Simulation summary

At the PBEsol level, As3K3MgO12Zn2 (C2) shows an E_mix (ref. KMgAsO4 and KZnAsO4, both I-4) of -0.042 meV atom⁻¹.